First-principles data

Formula, Symmetry, System, Functional, Remark, Result
gas-phase reaction Li(acac) → Li + acac, -, acac: acetylacetonato, r²SCAN-D4//PBE0-D3(BJ), not checked against measurements, bond dissociation enthalpy (BDE) at 298 K 470.2 kJ mol⁻¹
bare TiN(100), -, "reaction AlMe2(OiPr) → C5H12AlO* + H* (by C-H scission, with the H going to the surface's N; AlMe2(OiPr) = isopropoxodimethylaluminium), 1.16 nm² cell, gas at 10 Pa", transition-state theory on r²SCAN+rVV10, this method missed its lab check on sticking probabilities, base-10 logarithm of the Arrhenius A factor for reaction from the adsorbed precursor state in s⁻¹ at 250 °C 12.0; base-10 logarithm of the unimolecular rate constant from the adsorbed state in s⁻¹ at 250 °C -0.2
ZrO2 (Pca2₁) doped with Te at 12.5% of the cation sublattice, -, "at zero stress, single quasirandom Zr28Te4O64 supercell without domain walls, tensor axes: 1 long axis, 3 along P (P = 0 in fluorite)", r²SCAN+rVV10, -, piezoelectric tensor component e33 at fixed internal coordinates 0.64 C/m2; relaxed-ion minus clamped-ion piezoelectric constant e33 -1.50 C/m2; clamped-ion elastic stiffness constant c33 400 GPa
Si, Fd-3m, "(111) cleavage with Pb replacing Si atoms at the fracture plane, Pb coverage 1.95 atoms nm⁻² or 1 per 4 primitive 1×1 cells, no net cell charge, cleavage through a 2.36 Å interlayer gap", r2SCAN meta-GGA, -, traction at a rigid opening displacement of 0.25 Å 15.9 GPa; traction at a rigid opening displacement of 0.45 Å 20.1 GPa; traction at a rigid opening displacement of 0.6 Å 20.8 GPa; traction at a rigid opening displacement of 0.65 Å 20.7 GPa; traction at a rigid opening displacement of 0.9 Å 19.2 GPa; traction at a rigid opening displacement of 1.4 Å 12.8 GPa
"freestanding Hf0.5Zr0.5O2 membrane with (201) faces and 3 cation layers, derived from the antipolar orthorhombic Pbca polymorph", -, "Miller indices referred to a 10.0 × 5.2 × 5.1 Å cell, alternating Hf and Zr planes, clean surface", one-shot HSE06 on r²SCAN+rVV10 orbitals and geometries, not checked against measurements, bulk energy of the parent phase with respect to monoclinic P21/c bulk 54.8 meV per cation
amorphous In-Ga oxide (In:Ga = 1:5), -, "O atom (neighbours Ga at 1.94 Å (which has 3 O), Ga at 1.97 Å (5 O), In at 2.22 Å (6 O), In at 2.34 Å (5 O); 2.84 Å from the defect) at an O vacancy (charge +1; the missing O was bonded to 1 In and 2 Ga; nearest metals Ga at 1.5 Å, Ga at 2.5 Å, In at 2.6 Å, In at 3.4 Å and Ga at 3.6 Å)", r2SCAN meta-GGA, not checked against measurements; a learned potential made the glass; this form is never the stable one in HSE06, isotropic component of the ¹⁷O hyperfine tensor -76.2 MHz; principal ¹⁷O hyperfine coupling constant of smallest magnitude -67.3 MHz; ¹⁷O HFC tensor principal value of intermediate magnitude -67.6 MHz; largest-magnitude principal component of the oxygen-17 hyperfine interaction -93.7 MHz
2H-MoS2, P63/mmc, Pt on Mo's site, DD-RSH-CAM, a charge may not be stable, highest stable charge q 1 e; minimum stable charge state -2 e
Ag, Fm-3m, "kink in the [011]-directed step bounding the (100) terrace, calculated on vicinal (29 -5 3) with 10.4 Å wide terraces and a kink–kink distance of 11.5 Å, no reconstruction", DFT (PBEsol), -, decrease in kink formation energy upon structural relaxation 29 meV; additional missing neighbours per kink compared with the unkinked step (within 3.44 Å) 1
gas-phase DEA reaction GeH2F2 + e⁻ → GeH2F⁻ + F, -, -, B2GP-PLYP-D3(BJ)//ωB97X-D3(BJ), not checked against measurements, thermochemical threshold Eth(0 K) 3.58 eV
bare Ru(0001), -, "reaction Ru(EtCp)2 → C14H17Ru* + H* (by C-H scission; Ru(EtCp)2 = bis(ethylcyclopentadienyl)ruthenium) at a full inhibitor layer of acetylacetone (enol) (bound by Hacac → C5H7O2* + ½ H2; 2.5 per nm²), less one molecule per cell,, 1.57 nm² cell", rev-vdW-DF2//r²SCAN+rVV10, not checked against measurements, "saddle-point energy relative to the isolated reactants -0.08 eV; ETS − EIS, with the adsorbed state as initial state (IS) 0.85 eV; transition-state energy difference between the inhibited and uninhibited surfaces (inhibited − uninhibited, each at its best site) 1.76 eV; reaction energy to the adsorbed products, relative to the separated reactants -0.72 eV"
amorphous phase of In-Ga-Zn-O with 2:1:3 cation stoichiometry, -, "Zn atom (bonded to 4 O at 2.01 to 2.02 Å), non-defective cell, melt-quench realization 1", HSE06 on r²SCAN geometries, such values missed their lab check; a learned potential made the glass, C_Q (e²qQ/h) of ⁶⁷Zn -16.3 MHz
Rh, Fm-3m, Co on Rh's site, r2SCAN meta-GGA, -, Bader charge on Co 0.50 e; atomic magnetic moment of cobalt 2.15 μB; defect relaxation volume -1.8 Å3; shortest cobalt-rhodium distance 2.67 Å
"initially bare wurtzite ZnO(10-10), after adsorbing 6.0 HF per nm²", -, 1.34 nm² cell, rev-vdW-DF2//r²SCAN+rVV10, "a rebuilt layer, which a real surface needn't reach", "vacuum level shift relative to the unmodified surface, referenced to the electrostatic potential deep in the slab 0.77 eV"
dissociative electron attachment to gas-phase TaBr5 yielding Br⁻ and TaBr4, -, -, ωB97M-V//ωB97X-D3(BJ), not checked against measurements, thermochemical threshold Eth(0 K) -0.62 eV
amorphous In-Ga-Zn oxide (In:Ga:Zn = 5:1:6), -, "In atom (bonded to 5 O; 3.84 Å from the defect) at an O vacancy (charge +2; the missing O was bonded to 1 In and 3 Zn; nearest metals Zn at 1.8 Å, Zn at 2.4 Å, Zn at 2.5 Å, Zn at 2.9 Å and In at 3.2 Å)", HSE06 on r²SCAN geometries, "such values missed their lab check, which had only other elements; a learned potential made the glass", ¹¹⁵In quadrupolar coupling constant C_Q 277 MHz
P-4m2 Si3Ge doped with 1.5×10²¹ cm⁻³ Al (12.5% of the Ge sites), -, "atomically ordered alloy, neutral dopants on a regular lattice, r2SCAN cell of the dopant-free crystal, SOC off", LAK on r²SCAN geometries, not checked against measurements, "folding-corrected band slope dE/dk at the Fermi surface relative to the undoped band's 0.97; unfolded spectral weight at the Fermi wave vector kF 81 %; Al contribution to the band at the Fermi level 6.2 %; Fermi-surface band character from the original atom on the dopant site, before substitution 4.2 %"
MoP, P-6m2, "unsupported (0001) film with a thickness of 0.8 nm, made, 5 atomic planes, Mo termination on each side, ordered F adsorption on the top surface at 5.5 atoms nm⁻²", RPBE on rescaled r²SCAN geometries, -, DOS at EF per conductor atom 1.11 states/(eV atom)
interstitial H near the interfaces of the HfO2/SiO2/Si(110) structure, -, "5.2 Å into the amorphous HfO2 from interface 3, the second interface of SiO2 with HfO2, bonded to 1 O at charge +1, bonded to 2 Hf at charge -1", r2SCAN meta-GGA, one site in one model; its depth differs with its charge; the same calculation in HSE06 missed its lab check, (+1/-1) charge transition level above the Si VBM 0.31 eV
Si2Ti, Fddd, "substitutional F (F_Ti) in the off-centre configuration, a < b < c axis setting", LAK + defect scattering theory, not checked against measurements, orientationally averaged specific residual resistivity (dilute limit) 35.6 μΩ cm per at.%
Ga replacing Zn at the 180° (10-10) DW in wurtzite-phase ZnO, -, "zigzag-type IDB*, defect charge state +1, defect coverage of one per 101 Å² of wall", PBEsol on r²SCAN+rVV10 geometries, "not checked against measurements; uncorrected for its images' field, which can attract the wall", "trapping energy of the defect at the domain wall, positive if attractive 0.086 eV; absolute value of the defect energy difference between the two domains 0.001 eV"
H_i in a-In-Ga-O (In:Ga = 3:1), -, "180-atom supercell, sample 1, EF at the CBM, referenced to ½H2", r2SCAN meta-GGA, a learned potential made the glass; not checked against measurements; includes a lasting rearrangement of the glass, "defect formation energy at the lowest-energy site (q = -1, OH beside two trapped electrons) 0.16 eV"
amorphous phase of In-Ga-Zn-O with 2:1:1 cation stoichiometry, -, "Zn atom (bonded to 4 O at 1.89 to 2.07 Å) (the higher in coupling of 2 such), non-defective cell, melt-quench realization 7", r²SCAN with semicore states, such values missed their lab check; a learned potential made the glass, C_Q (e²qQ/h) of ⁶⁷Zn 27.8 MHz
zinc blende AlN with Ca on 8.33% of the cation sites and Ti on 8.33% of the cation sites, -, "stress-free, one quasi-random Al40Ca4Ti4N48 cell", DFT (PBEsol), not checked against measurements, energy relative to the wurtzite phase 47.8 meV per formula unit
solid Fe(tBu-amd)2, -, "molecular crystal, space group Aea2, 2 formula units per primitive cell", r²SCAN+rVV10//rev-vdW-DF2, the same calculation in rev-vdW-DF2 missed its lab check on differences between like compounds, electronic sublimation energy (no vibrational corrections) 141.0 kJ mol⁻¹; subl. enthalpy (298 K) 135.3 kJ mol⁻¹
amorphous oxide of In and Ga in the atomic ratio 1:2, -, "O atom (neighbours Ga at 1.95 Å (which has 5 O), In at 2.10 Å (6 O), In at 2.11 Å (6 O); 3.62 Å from the defect) at an O vacancy (charge 0; the missing O was bonded to 2 In and 1 Ga; nearest metals Ga at 1.6 Å, In at 1.9 Å, In at 2.4 Å, Ga at 3.0 Å and Ga at 3.4 Å)", LAK on r²SCAN geometries, such values missed their lab check; a learned potential made the glass, NQCC C_Q for ¹⁷O 4.78 MHz; quadrupole asymmetry parameter η 0.38
"the aqueous cleavage of the Si-N bond of SiH-NH at a corner of the cage Si4(NH)6, whose other corners bear H (a cluster model of silicon nitride) by HF2⁻", -, "3 further explicit waters, etchant at 1 mol/L, associative path", ωB97M-V/SMD//B3LYP-D4, this method missed its lab check; ωB97M-V's Si-N barriers are far below those from measured etch rates, "effective activation Gibbs energy at 25 °C (maximum rise above the lowest preceding minimum, reactants included) 33.5 kJ mol⁻¹; base-10 logarithm of the per-bond Eyring rate in s⁻¹ at 25 °C and an etchant concentration of 1 mol L⁻¹ 6.9; base-10 logarithm of the second-order rate constant per bond in L/(mol·s) from the Eyring equation at 25 °C and infinite dilution 6.9"
Au2Ca, Imma, r2SCAN-optimized geometry with lattice parameters a < b < c, r²SCAN + Boltzmann transport with a constant mean free path, not checked against measurements, "transverse orbital magnetoresistance Δρ/ρ at Bλ = 100 T nm (averaged over three axes) 2.5 %; transverse orbital magnetoresistance Δρ/ρ at Bλ = 1000 T nm (averaged over three axes) 48 %; relative resistivity change from orbital motion in a longitudinal magnetic field, averaged over three axes at Bℓ = 100 T nm 1.4 %; relative resistivity change from orbital motion in a longitudinal magnetic field, averaged over three axes at Bℓ = 1000 T nm 22 %"
α-Ge, -, "migration of the K interstitial, path: the lowest for long-range travel, charge +1", r2SCAN meta-GGA, -, migration barrier 1.38 eV
CH3F on α-cristobalite SiO2(101) with 2.4 trimethylsiloxy and 2.4 OH groups per nm², -, associative (non-dissociative) adsorption at 0.61 nm⁻², r²SCAN+rVV10, not checked against measurements; one of several forms of this termination, "energy of adsorption, negative when adsorption is favorable -0.43 eV"
decomposition of adsorbed CH3NH2 to adsorbed CH3 and adsorbed NH2 on the Cu(111) surface, -, -, harmonic transition-state theory on rev-vdW-DF2, this method missed its lab check on barriers, "log10(kf/s⁻¹) at 200 °C -9.4; log10(kf/s⁻¹) at 300 °C -5.4; log10(kf/s⁻¹) at 400 °C -2.5; log10 of the reverse rate constant in s⁻¹ at 300 °C, per site at unit coverages -0.3; log10 of the reactive sticking probability at 300 °C -15.0"
Σ3 (112)[1-10] symmetric tilt grain boundary of CsCl-structured NiAl with substitutional Ti on Ni sites, -, solute coverage 4.98 atoms/nm², r2SCAN meta-GGA, -, minimum Ti-Al internuclear distance 2.45 Å; minimum Ti-Ni internuclear distance 2.73 Å; Bader charge of the Ti solute 0.63 e; dilation normal to the GB plane relative to the clean GB 0.26 Å
two-atom system of uncharged Ru and La in free space, -, "lowest-lying state found, measured from the free-atom dissociation limit", scalar-relativistic ωB97M-V, not checked against measurements, pair interaction energy at an interatomic distance of 0.35 Å 9111.0 eV; pair interaction energy at an interatomic distance of 0.4 Å 6301.4 eV; pair interaction energy at an interatomic distance of 0.45 Å 4541.8 eV; pair interaction energy at an interatomic distance of 0.5 Å 3353.0 eV; pair interaction energy at an interatomic distance of 0.6 Å 1882.0 eV; pair interaction energy at an interatomic distance of 0.7 Å 1082.6 eV